(10$\bar{1}$0)-oriented PtAs surface (P6$_3$/mmc), 13.4 Å film; PET-MAD-S 1.6 (machine-learned potential); E$_{surf}$: 0.66 J m-2
tetragonal B2Ir5Mg2Zn (P4/mbm), neutral Ir_Zn defect, 40-atom cell; DFT-PBEsol; near-Fermi-level density of states (DOS, window half-width ≈ 0.4 eV): 0.421 states/eV per atom
Ti$_2$TaMoCo$_8$ (Pmm2), point defect Mg$_\text{Ti}$ (next to 12 Co, 2 Ta and 2 Ti), 1 in 4; DFT-PBEsol; near-Fermi-level density of states (DOS, window half-width ≈ 0.4 eV): 1.462 states/eV per atom; spin polarisation near the Fermi level: -14.07 %; total spin magnetic moment of the cell: 7.457 Bohr magnetons; maximum spin magnetic moment on a single atom: 0.582 Bohr magnetons
BaAuZn2Ga (I4mm); WC; near-Fermi-level density of states (DOS, window half-width ≈ 0.4 eV): 0.500 states/eV per atom
TaNi$_4$P$_2$ (P4$_2$/mnm); r2SCAN+rVV10; near-Fermi-level density of states (DOS, window half-width ≈ 0.4 eV): 0.615 states/eV per atom
ZrSnPtSe$_6$ (Cm); MS1; directionally averaged hole effective mass (harmonic mean): 0.514 mₑ
ScInAl (P$\bar{6}$m2), point defect In$_\text{Al}^{0}$, 36-atom cell; DFT-PBEsol; near-Fermi-level density of states (DOS, window half-width ≈ 0.4 eV): 0.446 states/eV per atom
SrFe2P4 (I4/mmm), neutral P-on-Fe antisite, 28-atom cell, from the pure elements; N12 (remark: doubtful: it includes the strain energy of another functional's geometry); ΔE$_f$: 2.86 eV
Mg$_2$V$_2$O$_7$ (C2/c), point defect Va$_\text{V}^{0}$, 44-atom cell, from the pure elements; DFT-HSE06 (remark: doubtful: it includes the strain energy of another functional's geometry); ΔE$_f$: 12.41 eV
Ta$_6$FeAlGa (P$\bar{6}$); DFT-PBEsol; atomic volume: 16.4 Å³ per atom
Ru$_3$AuAl$_4$ (Pmmm), point defect Pd$_\text{Ru}$ (14-fold site), 1 in 12; DFT-r2SCAN; lattice parameter along the a axis: 3.084 angstrom; b-axis length: 4.210 angstrom; unit cell dimension c: 8.501 angstrom; ⟨d$_{NN}$⟩ (dopant site, 14-fold coordination): 2.815 angstrom; volumetric strain based on volume per atom: 0.427 %
Ta$_2$AlC MAX phase (P6$_3$/mmc), point defect H$_\text{i}^{0}$, 32-atom cell; DFT-PBEsol; near-Fermi-level density of states (DOS, window half-width ≈ 0.4 eV): 0.315 states/eV per atom
Rb$_2$SrZn$_2$S$_4$ (C2/m); DFT-PBEsol; m$_e$*: 0.27 mₑ
La$_2$Cu$_2$O$_5$ (Pbam); DFT-r2SCAN; near-Fermi-level density of states (DOS, window half-width ≈ 0.4 eV): 0.242 states/eV per atom
AlSb (Cm), (010) surface, 4.8 Å film; DFT-HSE06; calculated electronic band gap: 0.00 eV [experiment: bulk AlSb (phase not stated): band gap 1.6 eV (indirect, conduction minimum near X)]
ZrU3S4Se4 (Pm); DFT-PBEsol; average bond length from U to its 9 closest atoms: 2.872 angstrom; average bond length from Zr to its 9 closest atoms: 2.798 angstrom
SrNi$_4$O$_8$ (R$\bar{3}$m); PBEsol+DMFT; highest long-lived on-site d-electron moment in the paramagnetic (PM) phase: 1.670 Bohr magnetons; max. d-shell μ$_{inst}$: 1.768 Bohr magnetons
YNiP$_2$ (I$\bar{4}$m2), point defect Se$_\text{P}$, 1 in 18; DFT-HSE06; near-Fermi-level density of states (DOS, window half-width ≈ 0.4 eV): 0.235 states/eV per atom
YFeF6 (C2/m), (100) surface, 13.1 Å film; HISS; calculated electronic band gap: 4.59 eV
(110)-oriented MgWRh$_2$ surface (P4/mmm), 8.1 Å film; r2SCAN+SOC; near-Fermi-level density of states (DOS, window half-width ≈ 0.2 eV): 0.722 states/eV per atom
ordered Zr$_{0.5}$Ti$_{0.5}$O$_2$ (Pmc2$_1$); revPBE0; median of the optical transition energies: 9.380 eV
(110)-oriented Nb$_8$Ni surface (I4/mmm), 20.3 Å film; HSEsol; near-Fermi-level density of states (DOS, window half-width ≈ 0.2 eV): 0.841 states/eV per atom
K$_2$PbSeTe (P$\bar{1}$), point defect Au$_\text{Pb}$, 1 in 6; BEEF-vdW (remark: doubtful: it includes the strain energy of another functional's geometry); substitutional energy: 0.94 eV
TiPt$_7$ (I4/mmm); DFT-PBEsol; C$_{33}$: 373.4 GPa; C$_{44}$: 112.0 GPa; polycrystalline Poisson's ratio ν (Hill average): 0.345; longitudinal sound velocity v$_l$ (polycrystalline): 4.518 km s⁻¹; shear sound speed (polycrystalline): 2.196 km s⁻¹; Debye temperature (elastic): 298.4 K